First-principles data

thermal ALD of Mo on Mo(110) from Mo(PhMe)2, then HI, then H2, doses: 10 Pa for 2 s then 100 Pa for 10 s then 100 Pa for 10 s, with 5 s purges by a mean-field microkinetic model on optB88-vdW//rev-vdW-DF2 (worse than guessing on published processes) (remark: this model missed its lab check; the model has no sink for the precursor's carbon, so any that stays limits growth; no growth of Mo, with solid C favoured; that may be false, as this functional puts deposition too far uphill) → net Mo loading per cycle at T = 400 °C 0.00 atoms/nm²